First-principles data

r2SCAN + T-matrix and Boltzmann transport predicts that a Gd-on-Ga substitution in monoclinic gallium oxide (oct. Ga site, uncharged, direction-averaged) (remark: this method missed its lab check) has a defect concentration for a 10% reduction in lattice thermal conductivity at room temperature of 1.8e+19 per cm³ and a defect concentration for a 50% reduction in lattice thermal conductivity at room temperature of 4.1e+20 per cm³. r2SCAN + T-matrix and Boltzmann transport gives a Zn-on-In substitution in cubic indium oxide (C2 In site, charge state +3, 2 unpaired electrons, phonon scattering by free carriers neglected) (remark: this method missed its lab check on dopants that give free carriers; the defect's scattering is probably a little low; leaves out scattering by the defect's spin or reorientation; rough, as an atom is too loosely held to be harmonic; sensitive to a small gap between the defect's levels) a defect concentration for a 10% reduction in lattice thermal conductivity at room temperature of 8.1e+18 per cm³ and a defect concentration for a 50% reduction in lattice thermal conductivity at room temperature of 1.8e+20 per cm³. PBEsol (partly with r2SCAN force constants) + T-matrix and Boltzmann transport predicts that a Ca-on-C substitution in 4H-silicon carbide (4H, C(h) site, q = +2, Ca off-center, no phonon–carrier scattering, orientational average) (remark: the same calculation in r2SCAN missed its lab check on dopants that give free carriers; the defect's scattering is probably a little low; may not be converged in the phonon mesh; rough, as its electronic state depends on the k-points) has a defect concentration for a 10% reduction in lattice thermal conductivity at room temperature of 1.4e+18 per cm³ and a defect concentration for a 50% reduction in lattice thermal conductivity at room temperature of 2.8e+19 per cm³. r2SCAN + T-matrix and Boltzmann transport predicts that interstitial Mg in zinc-blende GaSb [F-43m] (charge +2, no free-carrier scattering) (remark: this method missed its lab check on dopants that give free carriers; the defect's scattering is probably a little low) has a defect concentration for a 10% reduction in lattice thermal conductivity at room temperature of 3.7e+19 per cm³ and a defect concentration for a 50% reduction in lattice thermal conductivity at room temperature of 6.5e+20 per cm³. HSE06 (partly with r2SCAN force constants) + T-matrix and Boltzmann transport gives a substitutional W atom in diamond (carbon) (net charge: -1, unpaired electrons: 1, free-carrier scattering omitted) (remark: the same calculation in r2SCAN missed its lab check on dopants that give free carriers; leaves out scattering by the defect's spin or reorientation; rough, as its electronic state depends on the k-points; the force constants are rough) a defect concentration for a 10% reduction in lattice thermal conductivity at room temperature of 9.3e+17 per cm³ and a defect concentration for a 50% reduction in lattice thermal conductivity at room temperature of 1.3e+19 per cm³. PBEsol (partly with r2SCAN force constants) + T-matrix and Boltzmann transport gives Au on Ga's site in zinc-blende GaAs [F-43m] (neutral, 2 unpaired electrons) (remark: the same calculation in r2SCAN missed its lab check; leaves out scattering by the defect's spin or reorientation; rough, as its electronic state depends on the k-points) a defect concentration for a 10% reduction in lattice thermal conductivity at room temperature of 2.4e+18 per cm³ and a defect concentration for a 50% reduction in lattice thermal conductivity at room temperature of 6.6e+19 per cm³. PBEsol (partly with r2SCAN force constants) + T-matrix and Boltzmann transport predicts that a Cr-on-Sn substitution in rutile tin dioxide (charge state 0, 2 unpaired spins, isotropic average) (remark: the same calculation in r2SCAN missed its lab check; leaves out scattering by the defect's spin or reorientation; sensitive to a small gap between the defect's levels) has a defect concentration for a 10% reduction in lattice thermal conductivity at room temperature of 5.2e+19 per cm³ and a defect concentration for a 50% reduction in lattice thermal conductivity at room temperature of 7.8e+20 per cm³. PBEsol (partly with r2SCAN force constants) + T-matrix and Boltzmann transport predicts that an As-on-O substitution in ZnInGaO4 (indium gallium zinc oxide) [R3m] (ordered model, O site with 1 Ga and 3 Zn neighbors, q = -1, without phonon-carrier scattering, isotropic average) (remark: the same calculation in r2SCAN missed its lab check on dopants that give free carriers; the defect's scattering is probably a little low; the change in the bonds probably reaches beyond the atoms calculated; the real, disordered material conducts heat much less well) has a defect concentration for a 10% reduction in lattice thermal conductivity at room temperature of 1.6e+19 per cm³ and a defect concentration for a 50% reduction in lattice thermal conductivity at room temperature of 4.3e+20 per cm³.